Calculated properties

compound & space group & method & bulk modulus [GPa] \\
\hline
cubic Cs$_{2}$Ge$_{2}$O$_{3}$ & I2$_{1}$3, #199 & r2SCAN+rVV10 & 34 \\